First-principles data

Q: What does hybrid DFT (HSE06) give for Ca7Mg2Sb2Te6 (P-3m1)?
A: The calculated least direct gap is 2.61 eV and the calculated band gap with spin-orbit coupling is 1.51 eV.

Task: estimate the DFT (r2SCAN) result for Al2FeMn (I4/mmm).
Answer: bulk modulus 119 GPa

Task: estimate the hybrid DFT (HSE06) result for strontium selenite (SrSeO3) (Pnma).
Answer: calculated least direct gap 5.39 eV

Q: What does DFT (r2SCAN) give for the (201) surface of Au5NiCa6 (P4/mmm) (spin-paired calculation)?
A: The surface energy is 0.77 J/m2.

Q: What does r²SCAN+rVV10 give for Mo3InTe3 (P63/m)?
A: The density is 7.35 g/cm³, the energy above competing phases is -9 meV/atom and the cohesive energy is 4.30 eV/atom.

Task: estimate the DFT (r2SCAN) result for Cd2TeSe (R3m).
Answer: formation energy -0.65 eV/atom

Q: What does r²SCAN+rVV10 give for BeLiB5As (C2/m)?
A: The density is 3.20 g/cm³, the energy above competing phases is 51 meV/atom and the cohesive energy is 5.24 eV/atom.

Task: estimate the hybrid DFT (HSE06) result for W2TeSe3 (P-6m2).
Answer: calculated least direct gap 1.18 eV